1. SnGe5Si2 (space group R3m, no. 160), (0001) in-plane biaxial strain of +1.5%: PBE density of states within about 0.2 eV of the Fermi energy 0.046 states/eV per atom, E_strain 4.541 meV atom⁻¹, mean in-plane stress (negative in compression) 2.026 GPa
2. SrZrTe6, ultrathin sheet: AM05 density of states within about 0.2 eV of the Fermi energy 0.383 states/eV per atom
3. BaSnCO (space group P3m1, no. 156): PW91 (remark: doubtful) density of states within about 0.2 eV of the Fermi energy 0.024 states/eV per atom
4. Li4CaCdSn2 (space group R-3m, no. 166): PBEsol density of states within about 0.2 eV of the Fermi energy 0.276 states/eV per atom
5. MnFeCo3Ni3 (space group R-3m), -1.5% biaxial strain in the (0001) plane: PBEsol density of states within about 0.2 eV of the Fermi energy 1.159 states/eV per atom, spin polarization near the Fermi level -7.70 %, largest local magnetic moment (spin contribution) 2.666 μ_B, mean in-plane stress (negative in compression) -8.150 GPa
6. PbSiGe2 (space group R3m, no. 160): PBE density of states within about 0.2 eV of the Fermi energy 0.161 states/eV per atom, ⟨vF⟩ 5.914 10⁵ m/s
7. LaRhGe3 (space group I4mm, no. 107), (001) in-plane biaxial strain of +1%: MS2 density of states within about 0.2 eV of the Fermi energy 0.347 states/eV per atom
8. Ti2GeO3 (space group P-6m2, no. 187): PBE density of states within about 0.2 eV of the Fermi energy 0.661 states/eV per atom